Simulation summary

LAK with a full core hole on r2SCAN geometries gives an O atom (neighbours Ga at 1.84 Å (which has 4 O), Zn at 1.93 Å (4 O), Zn at 2.05 Å (4 O), Zn at 2.27 Å (6 O)) in amorphous InGaZnO4 (quenched, defect-free, sample ID 7, 1 eV broadening applied, energy calibrant: measured ZnO peak) (remark: such values missed their lab check; a learned potential made the glass) an O K-edge XANES onset energy at σ = 0.25 Mb of 532.38 eV, a centre of gravity of the oxygen K-edge X-ray absorption spectrum over 528–548 eV of 538.64 eV, an energy of the 1st of 3 peaks in the oxygen K-edge X-ray absorption spectrum of 535.0 eV, an O K-edge XAS peak position (peak 2 of 3) of 537.0 eV and an oxygen K-edge NEXAFS peak position (3rd peak out of 3) of 541.3 eV.
r2SCAN with a full core hole gives an O atom (neighbours Zn at 1.90 Å (which has 4 O), In at 2.03 Å (6 O), In at 2.05 Å (6 O)) in In-Ga-Zn oxide (amorphous, 3:1:2 metal atomic ratio) (defect-free melt-quenched model 4, after rearrangement to a lower-energy configuration, 1 eV broadening, energies calibrated against the measured peak of ZnO) (remark: such values missed their lab check; a learned potential made the glass) an O K-edge XANES onset energy at σ = 0.25 Mb of 531.58 eV, a centre of gravity of the oxygen K-edge X-ray absorption spectrum over 528–548 eV of 538.30 eV, an energy of the 1st of 2 peaks in the oxygen K-edge X-ray absorption spectrum of 533.2 eV and an O K-edge XAS peak position (peak 2 of 2) of 539.1 eV.
r2SCAN with a full core hole gives an O atom (neighbours In at 2.13 Å (which has 6 O), Ga at 2.13 Å (5 O), In at 2.16 Å (6 O), In at 2.17 Å (6 O)) in In-Ga-Zn oxide (amorphous, 3:1:1 metal atomic ratio) (quenched, defect-free, sample ID 1, 1 eV broadening applied, energy calibrant: measured ZnO peak) (remark: such values missed their lab check; a learned potential made the glass) an O K-edge XANES onset energy at σ = 0.25 Mb of 531.77 eV, a centre of gravity of the oxygen K-edge X-ray absorption spectrum over 528–548 eV of 538.34 eV, an energy of the 1st of 3 peaks in the oxygen K-edge X-ray absorption spectrum of 533.7 eV, an O K-edge XAS peak position (peak 2 of 3) of 538.8 eV and an oxygen K-edge NEXAFS peak position (3rd peak out of 3) of 540.5 eV.
LAK with a full core hole on r2SCAN geometries gives an O atom (neighbours Ga at 1.86 Å (which has 4 O), In at 2.20 Å (5 O), In at 2.20 Å (6 O), In at 2.25 Å (5 O)) in amorphous In-Ga oxide (In:Ga = 3:1) (defect-free, quenched sample 4, 1 eV broadening, energy scale calibrated to ZnO's measured peak) (remark: such values missed their lab check; a learned potential made the glass) an O K-edge XANES onset energy at σ = 0.25 Mb of 532.15 eV, a centre of gravity of the oxygen K-edge X-ray absorption spectrum over 528–548 eV of 538.25 eV, an energy of the 1st of 2 peaks in the oxygen K-edge X-ray absorption spectrum of 534.4 eV and an O K-edge XAS peak position (peak 2 of 2) of 538.9 eV.
r2SCAN with a full core hole gives an O atom (neighbours Ga at 1.84 Å (which has 5 O), Ga at 1.87 Å (5 O), In at 2.08 Å (5 O)) in In-Ga-Zn oxide (amorphous, 1:2:1 metal atomic ratio) (quenched, defect-free, sample ID 3, 1 eV broadening applied, energy calibrant: measured ZnO peak) (remark: such values missed their lab check; a learned potential made the glass) an O K-edge XANES onset energy at σ = 0.25 Mb of 532.41 eV, a centre of gravity of the oxygen K-edge X-ray absorption spectrum over 528–548 eV of 538.95 eV, an energy of the 1st of 4 peaks in the oxygen K-edge X-ray absorption spectrum of 534.1 eV, an O K-edge XAS peak position (peak 2 of 4) of 538.3 eV, an oxygen K-edge NEXAFS peak position (3rd peak out of 4) of 540.3 eV and an energy position of peak 4 of 4 in the O K-edge X-ray absorption near-edge structure of 542.9 eV.
LAK with a full core hole on r2SCAN geometries gives an O atom (neighbours Zn at 1.95 Å (which has 5 O), Zn at 2.02 Å (4 O), Zn at 2.05 Å (4 O), In at 2.09 Å (5 O)) in In-Ga-Zn oxide (amorphous, 1:1:4 metal atomic ratio) (quenched, defect-free, sample ID 3, 1 eV broadening applied, energy calibrant: measured ZnO peak) (remark: such values missed their lab check; a learned potential made the glass) an O K-edge XANES onset energy at σ = 0.25 Mb of 531.85 eV, a centre of gravity of the oxygen K-edge X-ray absorption spectrum over 528–548 eV of 538.57 eV, an energy of the 1st of 2 peaks in the oxygen K-edge X-ray absorption spectrum of 535.1 eV and an O K-edge XAS peak position (peak 2 of 2) of 542.0 eV.
r2SCAN with half a core hole predicts that an O atom (neighbours Zn at 1.94 Å (which has 4 O), In at 2.03 Å (4 O), In at 2.03 Å (6 O)) in In-Ga-Zn oxide (amorphous, 10:1:1 metal atomic ratio) (defect-free melt-quenched model 4, after rearrangement to a lower-energy configuration, 1 eV broadening, energies calibrated against the measured peak of ZnO) (remark: such values missed their lab check; a learned potential made the glass) has an O K-edge XANES onset energy at σ = 0.25 Mb of 531.22 eV, a centre of gravity of the oxygen K-edge X-ray absorption spectrum over 528–548 eV of 538.48 eV, an energy of the 1st of 2 peaks in the oxygen K-edge X-ray absorption spectrum of 533.5 eV and an O K-edge XAS peak position (peak 2 of 2) of 536.2 eV.
r2SCAN with a full core hole gives an O atom (of a hydroxyl; neighbours In at 2.18 Å (which has 6 O), In at 2.19 Å (6 O), In at 2.27 Å (5 O); H at 0.984 Å; 0.98 Å from the defect) at interstitial H (charge +1; as a hydroxyl; nearest metals In at 2.3 Å, In at 2.5 Å, In at 2.6 Å, Ga at 2.6 Å and In at 3.2 Å) in amorphous In-Ga-Zn oxide (In:Ga:Zn = 5:1:3) (1 eV broadening, energy scale calibrated to ZnO's measured peak) (remark: such values missed their lab check; a learned potential made the glass) an O K-edge XANES onset energy at σ = 0.25 Mb of 533.79 eV, a centre of gravity of the oxygen K-edge X-ray absorption spectrum over 528–548 eV of 539.26 eV, an energy of the 1st of 2 peaks in the oxygen K-edge X-ray absorption spectrum of 536.1 eV and an O K-edge XAS peak position (peak 2 of 2) of 539.9 eV.